DFT results

Calculations on intermetallic Zr3MnPd12 (P4/mmm) with r²SCAN yield a log moment slope with log volume of 0.18 and a hydrostatic bulk modulus of 176 GPa.
Calculations on matlockite-type ClGdO with r²SCAN yield a bulk modulus of 81 GPa.